{"compound": "Cu7Al", "space_group": "Fm-3m", "system": "lattice fixed to that of Rh7Al", "method": "PET-OMat-S (machine-learned potential)", "remark": "without LO-TO splitting", "highest zone-center phonon frequency [cm-1]": 218}
{"compound": "molybdenum tetraboride (MoB4)", "space_group": "P6_3/mmc", "method": "PBEsol", "remark": "without LO-TO splitting", "highest zone-center phonon frequency [cm-1]": 931}
{"compound": "TiS3", "space_group": "Cmcm", "system": "+1.5% biaxial strain in the (010) plane, other dimensions held", "observed": "unstrained TiS3 (P21/m): highest zone-centre phonon 559 cm⁻¹ (Ag diatomic S-S stretch, Raman)", "method": "r²SCAN+D3(BJ)", "remark": "without LO-TO splitting", "highest zone-center phonon frequency [cm-1]": 573}
{"compound": "Mg2Hg2Se3Te", "space_group": "R3m", "system": "(11-20) plane strained biaxially by -1%", "method": "MACE-MPA-0 (machine-learned potential)", "remark": "without LO-TO splitting", "highest zone-center phonon frequency [cm-1]": 291}
{"compound": "In4NPAs2", "space_group": "R3m", "system": "+2% uniaxial strain along [1-100]", "method": "r2SCAN", "remark": "without LO-TO splitting", "highest zone-center phonon frequency [cm-1]": 503}
{"compound": "Mg2Zn2S3Te", "space_group": "R3m", "method": "r2SCAN", "remark": "without LO-TO splitting", "highest zone-center phonon frequency [cm-1]": 396}
{"compound": "CaSn2Sb", "space_group": "P4/mmm", "system": "-4.5% biaxial strain in the (001) plane, other dimensions held", "method": "r2SCAN", "remark": "without LO-TO splitting", "highest zone-center phonon frequency [cm-1]": 217}
{"compound": "CdZn3O4", "space_group": "R3m", "system": "under biaxial strain of -2.4% in the (11-20) plane, other dimensions fixed", "method": "SevenNet-l3i5 (machine-learned potential)", "remark": "without LO-TO splitting", "highest zone-center phonon frequency [cm-1]": 585}
{"compound": "GaAlInB2N5", "space_group": "Cm", "system": "-2.4% biaxial strain in the (001) plane", "method": "r2SCAN", "remark": "without LO-TO splitting", "highest zone-center phonon frequency [cm-1]": 1041}
{"compound": "Li2CdSiSe3Te", "space_group": "Cm", "method": "PBEsol", "remark": "without LO-TO splitting", "highest zone-center phonon frequency [cm-1]": 426}
{"compound": "HgZnSe2", "space_group": "R3m", "method": "r2SCAN", "remark": "without LO-TO splitting", "highest zone-center phonon frequency [cm-1]": 223}
{"compound": "LiCu2BiS4", "space_group": "I-42m", "system": "(001) plane strained biaxially by +0.75%", "method": "HSE06", "remark": "without LO-TO splitting", "highest zone-center phonon frequency [cm-1]": 368}
{"compound": "magnesium selenide (MgSe)", "space_group": "P2_1/m", "system": "at 1.5 GPa", "method": "r2SCAN", "remark": "without LO-TO splitting", "highest zone-center phonon frequency [cm-1]": 369}
{"compound": "Ruddlesden–Popper Sr3Ti2O7", "system": "(001) plane strained biaxially by -0.8%", "method": "r2SCAN", "remark": "without LO-TO splitting", "highest zone-center phonon frequency [cm-1]": 680}
{"compound": "palladium silicide (Pd2Si)", "space_group": "R-3m", "method": "MACE-MPA-0 (machine-learned potential)", "remark": "without LO-TO splitting", "highest zone-center phonon frequency [cm-1]": 301}
{"compound": "thallium lead iodide (TlPbI3)", "space_group": "I4/mcm", "method": "PET-OMat-S (machine-learned potential)", "remark": "without LO-TO splitting", "highest zone-center phonon frequency [cm-1]": 113}
{"compound": "TiMnPb", "space_group": "P6_3/mmc", "method": "r2SCAN", "remark": "doubtful; without LO-TO splitting", "highest zone-center phonon frequency [cm-1]": 203}
{"compound": "CdZn3Se2Te2", "space_group": "R3m", "method": "r2SCAN", "remark": "without LO-TO splitting", "highest zone-center phonon frequency [cm-1]": 223}
{"compound": "La2MgZnN", "space_group": "P4/mmm", "system": "at 1.5 GPa", "method": "LDA", "remark": "without LO-TO splitting", "highest zone-center phonon frequency [cm-1]": 588}
{"compound": "MgZnPb2As4", "space_group": "I-4", "system": "+1.2% strain applied along the [100] axis", "method": "PBEsol", "remark": "without LO-TO splitting", "highest zone-center phonon frequency [cm-1]": 296}
{"compound": "HfPtSi", "space_group": "P-62m", "method": "r2SCAN", "remark": "without LO-TO splitting", "highest zone-center phonon frequency [cm-1]": 384}
{"compound": "K2HfCl2I4", "space_group": "C2/m", "method": "PBEsol", "remark": "without LO-TO splitting", "highest zone-center phonon frequency [cm-1]": 292}
{"compound": "Hf3NbCN3", "space_group": "Amm2", "method": "MACE-MPA-0 (machine-learned potential)", "remark": "without LO-TO splitting", "highest zone-center phonon frequency [cm-1]": 540}
{"compound": "Ta7Pt", "space_group": "I4/mmm", "system": "-0.5% strain applied along the [100] axis", "method": "r2SCAN", "remark": "without LO-TO splitting", "highest zone-center phonon frequency [cm-1]": 191}
{"compound": "MoNiCu", "space_group": "I4mm", "method": "HSE06", "remark": "without LO-TO splitting", "highest zone-center phonon frequency [cm-1]": 252}
{"compound": "Mg6Ga2N", "space_group": "Fm-3m", "method": "WC", "remark": "without LO-TO splitting", "highest zone-center phonon frequency [cm-1]": 477}
{"compound": "Y2Co2Te", "space_group": "P-6m2", "method": "HSE06", "remark": "doubtful; without LO-TO splitting", "highest zone-center phonon frequency [cm-1]": 237}
{"compound": "Mg4S2SeTe", "space_group": "Cm", "method": "MACE-MPA-0 (machine-learned potential)", "remark": "without LO-TO splitting", "highest zone-center phonon frequency [cm-1]": 303}
{"compound": "KBiTi2O6", "space_group": "P4mm", "method": "PBEsol", "remark": "without LO-TO splitting", "highest zone-center phonon frequency [cm-1]": 760}
{"compound": "Ca4As2BrI", "space_group": "R-3m", "method": "SevenNet-0 (machine-learned potential)", "remark": "without LO-TO splitting", "highest zone-center phonon frequency [cm-1]": 215}
{"compound": "TiAuZnSn", "space_group": "Pmmm", "method": "SG4", "remark": "without LO-TO splitting", "highest zone-center phonon frequency [cm-1]": 258}
{"compound": "Ti2AuZn", "space_group": "I4/mmm", "method": "PBEsol", "remark": "without LO-TO splitting", "highest zone-center phonon frequency [cm-1]": 281}